indium phosphide, gallium incorporated on the phosphorus sublattice (GaP), net spin 2 μB at charge +2 and 3 μB at charge +1
functional: HISS
remark: one charge is never the lowest (negative U); the same atoms are lower as another defect; the spin is unsure; from an extrapolated curve; such values missed their lab check
relaxation energy (charge +2, from the geometry of charge +1): 0.39 eV
Huang Rhys factor (charge +2, from the geometry of charge +1): 40

4H-silicon carbide (space group P6₃mc, hexagonal), native carbon interstitial (Cᵢ), net spin 1 μB at charge +1 and 2 μB at charge 0
functional: HSE06 hybrid DFT
remark: the spin is unsure; such values missed their lab check
relaxation energy (charge +1, from the geometry of charge 0): 0.46 eV
Huang Rhys factor (charge +1, from the geometry of charge 0): 6.7
effective phonon energy (charge +1, along the +1/0 configuration coordinate): 63 meV
relaxation energy (charge 0, from the geometry of charge +1): 0.49 eV
Huang Rhys factor (charge 0, from the geometry of charge +1): 6.8
effective phonon energy (charge 0, along the +1/0 configuration coordinate): 66 meV

aluminum nitride, carbon incorporated on the nitrogen sublattice (CN), net spin 0 μB at charge +3 and 1 μB at charge +2
functional: HISS
remark: one charge is never the lowest (negative U); a lower electronic state was found; the spin is unsure; such values missed their lab check
relaxation energy (charge +3, from the geometry of charge +2): 1.52 eV
Huang Rhys factor (charge +3, from the geometry of charge +2): 31
effective phonon energy (charge +3, along the +3/+2 configuration coordinate): 46 meV
relaxation energy (charge +2, from the geometry of charge +3): 1.55 eV
Huang Rhys factor (charge +2, from the geometry of charge +3): 31
effective phonon energy (charge +2, along the +3/+2 configuration coordinate): 46 meV

InGaZnO4 (space group P2/m, no. 10), Tc substituting for Ga, cation-ordered structure, total magnetic moment 3 μB for q = +1 and 4 μB for q = 0
functional: HSE06 hybrid DFT
remark: from an extrapolated curve; such values missed their lab check
relaxation energy (charge 0, from the geometry of charge +1): 1.28 eV
Huang Rhys factor (charge 0, from the geometry of charge +1): 36

m-hafnium oxide, carbon interstitial (Cᵢ), net spin 1 μB at charge -1 and 0 μB at charge -2, in a metastable form at charge -1
functional: HSE06 hybrid DFT
remark: one charge is never the lowest (negative U); such values missed their lab check
relaxation energy (charge -1, from the geometry of charge -2): 1.13 eV
Huang Rhys factor (charge -1, from the geometry of charge -2): 34
effective phonon energy (charge -1, along the -1/-2 configuration coordinate): 28 meV
relaxation energy (charge -2, from the geometry of charge -1): 1.17 eV
Huang Rhys factor (charge -2, from the geometry of charge -1): 30
effective phonon energy (charge -2, along the -1/-2 configuration coordinate): 33 meV

alpha-alumina (space group R3̄c, rhombohedral), carbon interstitial (Cᵢ), net spin 1 μB at charge +1 and 0 μB at charge 0, in a metastable form at charge +1
functional: r2SCAN meta-GGA
remark: one charge is never the lowest (negative U); such values missed their lab check
relaxation energy (charge +1, from the geometry of charge 0): 1.36 eV
Huang Rhys factor (charge +1, from the geometry of charge 0): 17
effective phonon energy (charge +1, along the +1/0 configuration coordinate): 72 meV
relaxation energy (charge 0, from the geometry of charge +1): 1.44 eV
Huang Rhys factor (charge 0, from the geometry of charge +1): 18
effective phonon energy (charge 0, along the +1/0 configuration coordinate): 72 meV

gallium nitride, hydrogen interstitial complexed with calcium incorporated on the gallium sublattice (Hᵢ–Ca_Ga), net spin 1 μB at charge +1 and 0 μB at charge 0
functional: DD-r2SCAN
remark: from an extrapolated curve; such values missed their lab check
relaxation energy (charge +1, from the geometry of charge 0): 0.53 eV
Huang Rhys factor (charge +1, from the geometry of charge 0): 14

monoclinic zirconia (space group P2₁/c, monoclinic), chromium incorporated on the zirconium sublattice (CrZr), net spin 3 μB at charge -1 and 4 μB at charge -2
functional: r2SCAN meta-GGA
remark: such values missed their lab check
relaxation energy (charge -1, from the geometry of charge -2): 2.04 eV

hexagonal La2O3 (space group P-3m1), Zr on La's site, net spin 1 μB at charge 0 and 0 μB at charge -1
functional: DD-r2SCAN
remark: such values missed their lab check
relaxation energy (charge 0, from the geometry of charge -1): 0.87 eV
Huang Rhys factor (charge 0, from the geometry of charge -1): 27
effective phonon energy (charge 0, along the 0/-1 configuration coordinate): 26 meV
relaxation energy (charge -1, from the geometry of charge 0): 0.75 eV
Huang Rhys factor (charge -1, from the geometry of charge 0): 22
effective phonon energy (charge -1, along the 0/-1 configuration coordinate): 26 meV

c-indium oxide, vanadium incorporated on the indium sublattice, on the In site with 6 O neighbours at a mean 2.19 Å, net spin 1 μB at charge +1 and 2 μB at charge 0
functional: r2SCAN meta-GGA
remark: one charge would lose its carrier to a band; such values missed their lab check
relaxation energy (charge +1, from the geometry of charge 0): 0.91 eV
Huang Rhys factor (charge +1, from the geometry of charge 0): 17
effective phonon energy (charge +1, along the +1/0 configuration coordinate): 49 meV
effective phonon energy (charge 0, along the +1/0 configuration coordinate): 45 meV

diamond cubic Si (space group Fd-3m), Y on Si's site, net spin 0 μB at charge +1 and 1 μB at charge 0
functional: DD-r2SCAN
remark: such values missed their lab check
relaxation energy (charge +1, from the geometry of charge 0): 0.28 eV
Huang Rhys factor (charge +1, from the geometry of charge 0): 27
effective phonon energy (charge +1, along the +1/0 configuration coordinate): 10 meV
relaxation energy (charge 0, from the geometry of charge +1): 0.13 eV
Huang Rhys factor (charge 0, from the geometry of charge +1): 14
effective phonon energy (charge 0, along the +1/0 configuration coordinate): 9 meV

zinc-blende SiGe (space group F4̄3m, cubic), missing germanium atom complexed with antimony incorporated on the silicon sublattice (VGe–SbSi), an ordered alloy, net spin 0 μB at charge -1 and 1 μB at charge -2
functional: HSE06 hybrid DFT
remark: it has rearranged away from the named sites; the same atoms are lower as another defect; such values missed their lab check
relaxation energy (charge -2, from the geometry of charge -1): 0.29 eV

α-quartz SiO2 (space group P3221), Cd on Si's site, net spin 1 μB at charge +1 and 0 μB at charge 0
functional: HISS
remark: it has rearranged away from the named sites; the same atoms are lower as another defect; such values missed their lab check
relaxation energy (charge +1, from the geometry of charge 0): 1.53 eV
Huang Rhys factor (charge +1, from the geometry of charge 0): 59
effective phonon energy (charge +1, along the +1/0 configuration coordinate): 22 meV
relaxation energy (charge 0, from the geometry of charge +1): 1.70 eV
Huang Rhys factor (charge 0, from the geometry of charge +1): 54
effective phonon energy (charge 0, along the +1/0 configuration coordinate): 27 meV

β-silicon nitride, selenium incorporated on the nitrogen sublattice (SeN), on the N site with 3 Si neighbours at a mean 1.73 Å, net spin 0 μB at charge +1 and 1 μB at charge 0, in a metastable form at charge +1
functional: HSE06 hybrid DFT
remark: one charge is never the lowest (negative U); from an extrapolated curve; such values missed their lab check
relaxation energy (charge 0, from the geometry of charge +1): 2.22 eV

β-Ga2O3 (space group C2/m), As on O's site, on the O site with 3 Ga neighbours at a mean 1.87 Å, net spin 0 μB at charge +1 and 1 μB at charge 0, in a metastable form at charge 0
functional: HSE06 hybrid DFT
remark: one charge is never the lowest (negative U); from an extrapolated curve; such values missed their lab check
relaxation energy (charge 0, from the geometry of charge +1): 1.60 eV
Huang Rhys factor (charge 0, from the geometry of charge +1): 46

zinc-blende GaAs (space group F-43m), vanadium (V, which isn't a vacancy) on Ga's site, net spin 2 μB at charge 0 and 3 μB at charge -1
functional: HSE06 hybrid DFT
remark: such values missed their lab check
relaxation energy (charge 0, from the geometry of charge -1): 0.18 eV
Huang Rhys factor (charge 0, from the geometry of charge -1): 13
effective phonon energy (charge 0, along the 0/-1 configuration coordinate): 13 meV
relaxation energy (charge -1, from the geometry of charge 0): 0.16 eV
Huang Rhys factor (charge -1, from the geometry of charge 0): 12
effective phonon energy (charge -1, along the 0/-1 configuration coordinate): 13 meV